First-principles data

Q: What does r²SCAN+U shifted to the HSE06 gap give for Rb$_{3}$NiPu$_{2}$O$_{9}$ (#164)?
A: The n$_{∞}$ is 3.03, the electronic contribution to the dielectric constant is 9.20, the real part of the complex refractive index at 589 nm is 2.96, the Δn (long-wavelength limit) is 0.929, the birefringence at 589 nm is 0.049 and the energy at which direct absorption first reaches 1 per micrometre is 0.51 eV.

Q: What does r²SCAN+rVV10 shifted to the HSE06 gap give for Ca$_{3}$SnCl$_{8}$ (#166)?
A: The n$_{∞}$ is 1.81, the electronic contribution to the dielectric constant is 3.28, the real part of the complex refractive index at 589 nm is 1.86, the Δn (long-wavelength limit) is 0.072, the birefringence at 589 nm is 0.077 and the Abbe's number is 26.

Q: What does r²SCAN+rVV10 shifted to the HSE06 gap give for Rb6OSI2 (Fm-3m)?
A: The n$_{∞}$ is 1.72, the electronic contribution to the dielectric constant is 2.96, the real part of the complex refractive index at 589 nm is 1.82, the energy at which direct absorption first reaches 1 per micrometre is 2.01 eV, the calculated offset of the absorption onset above the band gap is 0.05 eV and the energy at which direct absorption first reaches 10 per micrometre is 4.37 eV.

Q: What does r²SCAN+U shifted to the HSE06 gap give for Na$_{3}$MnSiO$_{4}$(CO$_{3}$) (#11)?
A: The n$_{∞}$ is 1.67, the electronic contribution to the dielectric constant is 2.78, the real part of the complex refractive index at 589 nm is 1.70, the Δn (long-wavelength limit) is 0.105, the birefringence at 589 nm is 0.123 and the Abbe's number is 27.

Q: What does r²SCAN shifted to the HSE06 gap give for Na$_{6}$O(AsO$_{4}$)Br (#216)?
A: The n$_{∞}$ is 1.59, the electronic contribution to the dielectric constant is 2.52, the real part of the complex refractive index at 589 nm is 1.61, the Abbe's number is 29, the energy at which direct absorption first reaches 1 per micrometre is 3.65 eV and the calculated offset of the absorption onset above the band gap is 0.07 eV.

Q: What does r²SCAN+U shifted to the HSE06 gap give for K$_{3}$Mn$_{2}$F$_{7}$ (#139)?
A: The n$_{∞}$ is 1.45, the electronic contribution to the dielectric constant is 2.10, the real part of the complex refractive index at 589 nm is 1.46, the Δn (long-wavelength limit) is 0.002, the birefringence at 589 nm is 0.002 and the Abbe's number is 77.

Q: What does r²SCAN+rVV10 shifted to the HSE06 gap give for Rb$_{2}$NbBr$_{5}$Cl (#107)?
A: The n$_{∞}$ is 1.94, the electronic contribution to the dielectric constant is 3.78, the real part of the complex refractive index at 589 nm is 2.03, the Δn (long-wavelength limit) is 0.057, the birefringence at 589 nm is 0.079 and the energy at which direct absorption first reaches 1 per micrometre is 1.80 eV.

Q: What does r²SCAN shifted to the HSE06 gap give for CsUO$_{2}$(NO$_{3}$)$_{3}$ (#167)?
A: The n$_{∞}$ is 1.63, the electronic contribution to the dielectric constant is 2.65, the real part of the complex refractive index at 589 nm is 1.65, the Δn (long-wavelength limit) is 0.144, the birefringence at 589 nm is 0.161 and the Abbe's number is 38.

Task: estimate the r²SCAN+rVV10 shifted to the HSE06 gap result for C22H34Cu2I2O4S4 (C2/m).
Answer: n$_{∞}$ 1.82, electronic contribution to the dielectric constant 3.31, real part of the complex refractive index at 589 nm 1.86, Δn (long-wavelength limit) 0.101, birefringence at 589 nm 0.120 and Abbe's number 28

Task: estimate the r²SCAN+U shifted to the HSE06 gap result for the cesium rubidium uranium chloride CsRb₂UCl₆ (P2₁/c, no. 14).
Answer: n$_{∞}$ 1.62, electronic contribution to the dielectric constant 2.64, real part of the complex refractive index at 589 nm 1.66, Δn (long-wavelength limit) 0.010, birefringence at 589 nm 0.012 and Abbe's number 20

Q: What does r²SCAN+rVV10 shifted to the HSE06 gap give for LiBBr$_{4}$ (#112)?
A: The n$_{∞}$ is 1.77, the electronic contribution to the dielectric constant is 3.13, the real part of the complex refractive index at 589 nm is 1.80, the Δn (long-wavelength limit) is 0.004, the birefringence at 589 nm is 0.003 and the Abbe's number is 40.

Q: What does r²SCAN shifted to the HSE06 gap give for CdO (#136)?
A: The n$_{∞}$ is 2.26, the electronic contribution to the dielectric constant is 5.12, the real part of the complex refractive index at 589 nm is 2.13, the Δn (long-wavelength limit) is 0.184, the birefringence at 589 nm is 0.067 and the energy at which direct absorption first reaches 1 per micrometre is 1.12 eV.
Measurements on CdO (Fm-3m) find an electronic permittivity of 5.4. Measurements on CdO (phase not stated) find a refractive index of 2.49 (lithium light).

Task: estimate the r²SCAN shifted to the HSE06 gap result for AgTa2F11 (Ibam).
Answer: n$_{∞}$ 1.55, electronic contribution to the dielectric constant 2.41, real part of the complex refractive index at 589 nm 1.57, Δn (long-wavelength limit) 0.053, birefringence at 589 nm 0.059 and Abbe's number 49

Task: estimate the r²SCAN shifted to the HSE06 gap result for RaMg$_{2}$OsH$_{8}$ (#131).
Answer: n$_{∞}$ 2.03, electronic contribution to the dielectric constant 4.14, real part of the complex refractive index at 589 nm 2.09, Δn (long-wavelength limit) 0.042, birefringence at 589 nm 0.050 and Abbe's number 27

Q: What does r²SCAN+rVV10 shifted to the HSE06 gap give for CsTlPu2Cl8 (P2/m)?
A: The n$_{∞}$ is 1.69, the electronic contribution to the dielectric constant is 2.87, the real part of the complex refractive index at 589 nm is 1.72, the Δn (long-wavelength limit) is 0.097, the birefringence at 589 nm is 0.105 and the Abbe's number is 44.

Q: What does r²SCAN+U+rVV10 shifted to the HSE06 gap give for Rb2VCl6 (Immm)?
A: The n$_{∞}$ is 1.90, the electronic contribution to the dielectric constant is 3.60, the real part of the complex refractive index at 589 nm is 2.00, the Δn (long-wavelength limit) is 0.054, the birefringence at 589 nm is 0.074 and the energy at which direct absorption first reaches 1 per micrometre is 2.70 eV.

Q: What does r²SCAN shifted to the HSE06 gap give for Ba$_{3}$Sc$_{2}$H$_{2}$O$_{5}$ (#139)?
A: The n$_{∞}$ is 1.97, the electronic contribution to the dielectric constant is 3.87, the real part of the complex refractive index at 589 nm is 2.01, the Δn (long-wavelength limit) is 0.000, the birefringence at 589 nm is 0.000 and the Abbe's number is 30.

Q: What does r²SCAN+rVV10 shifted to the HSE06 gap give for C$_{16}$H$_{20}$MnN$_{10}$O$_{4}$S$_{2}$ (#2)?
A: The n$_{∞}$ is 1.78, the electronic contribution to the dielectric constant is 3.18, the real part of the complex refractive index at 589 nm is 1.83, the Δn (long-wavelength limit) is 0.530, the birefringence at 589 nm is 0.597 and the Abbe's number is 22.

Q: What does r²SCAN+rVV10 shifted to the HSE06 gap give for C$_{5}$H$_{8}$ClNO$_{3}$ (#19)?
A: The n$_{∞}$ is 1.59, the electronic contribution to the dielectric constant is 2.54, the real part of the complex refractive index at 589 nm is 1.61, the Δn (long-wavelength limit) is 0.047, the birefringence at 589 nm is 0.049 and the Abbe's number is 55.

Q: What does r²SCAN shifted to the HSE06 gap give for Ac$_{2}$HgOsO$_{8}$ (#12)?
A: The n$_{∞}$ is 2.51, the electronic contribution to the dielectric constant is 6.28, the real part of the complex refractive index at 589 nm is 3.01, the Δn (long-wavelength limit) is 0.251, the birefringence at 589 nm is 0.433 and the energy at which direct absorption first reaches 1 per micrometre is 2.23 eV.

Q: What does r²SCAN shifted to the HSE06 gap give for KNa$_{3}$Cu$_{2}$P$_{2}$ (#6)?
A: The n$_{∞}$ is 2.69, the electronic contribution to the dielectric constant is 7.25, the real part of the complex refractive index at 589 nm is 3.77, the Δn (long-wavelength limit) is 0.694, the birefringence at 589 nm is 2.443 and the energy at which direct absorption first reaches 1 per micrometre is 1.83 eV.

Q: What does r²SCAN shifted to the HSE06 gap with spin–orbit coupling give for SrLaBi$_{2}$S$_{6}$ (#14)?
A: The n$_{∞}$ is 3.10, the electronic contribution to the dielectric constant is 9.58, the real part of the complex refractive index at 589 nm is 3.67, the Δn (long-wavelength limit) is 0.364, the birefringence at 589 nm is 0.648 and the energy at which direct absorption first reaches 1 per micrometre is 1.57 eV.

Task: estimate the r²SCAN shifted to the HSE06 gap result for Li$_{3}$PaSn$_{2}$S$_{6}$ (#12).
Answer: n$_{∞}$ 2.70, electronic contribution to the dielectric constant 7.28, real part of the complex refractive index at 589 nm 2.99, Δn (long-wavelength limit) 0.288, birefringence at 589 nm 0.402 and energy at which direct absorption first reaches 1 per micrometre 2.33 eV

Q: What does r²SCAN shifted to the HSE06 gap give for γ-BaP$_{2}$O$_{6}$?
A: The n$_{∞}$ is 1.63, the electronic contribution to the dielectric constant is 2.65, the real part of the complex refractive index at 589 nm is 1.64, the Δn (long-wavelength limit) is 0.013, the birefringence at 589 nm is 0.013 and the Abbe's number is 80.
As measured, BaP2O6 (amorphous) has a refractive index of 1.5899 (at 546.1 nm).